Computed values

RaSr2PdO5 (#71) (ε_[010] = +0.8%, uniaxial) was studied in r²SCAN, where its largest Ra–ligand distance in the first coordination shell equals 3.040 Å and its mean transverse strain ε_trans equals -0.169 %.